DFT results

Crystal & Symmetry & Case & Functional & Mean distance to the nearest neighbour [Å] & Mean distance from the Pb site to its first shell of neighbours [Å] \\
\hline
ZrCuPb2 & P4/nmm & on the lattice of ZrCuSn2 & GGA-PBEsol & 2.797 & 2.905 \\